Task: estimate the r²SCAN+U result for Mg2VF6 [P42/mnm].
Answer: formation energy -3.56 eV per atom